Computed values

## rubidium strontium fluoride (space group R-3)
DFT-HSE06 results
magnetic moment: 0.00 μB/atom

## Na5Fe2Au3O10 (space group C2/m)
r²SCAN+U results
remark: the magnetic order is undecided
magnetic moment: 0.00 μB/atom

## hydrogen chloride (space group Cmc2_1)
r²SCAN+rVV10 results
magnetic moment: 0.00 μB/atom

## Cs3Fe2Br9 (space group P63/mmc)
r²SCAN+rVV10 results
magnetic moment: 0.00 μB/atom

## Yb2Zn3Ge3 (space group C2/m)
DFT-r2SCAN results
magnetic moment: 0.00 μB/atom

## NiAs2O4 (space group P4_2/mbc)
DFT-r2SCAN results
magnetic moment: 0.00 μB/atom

## TaW2B2C (space group Cmmm)
DFT-r2SCAN results
magnetic moment: 0.00 μB/atom

## TiO (space group Pm-3m)
DFT-PBE results
magnetic moment: 0.00 μB/atom

## Rb2TcOF4 (space group P4/mmm)
DFT-r2SCAN results
magnetic moment: 0.38 μB/atom

## 2-manganese tetraphosphide
r²SCAN+rVV10 results
magnetic moment: 0.00 μB/atom

## Zr3Al3C5 (space group R3m)
DFT-r2SCAN results
magnetic moment: 0.00 μB/atom

## silver trifluoride (space group Fd-3m)
DFT-r2SCAN results
magnetic moment: 0.00 μB/atom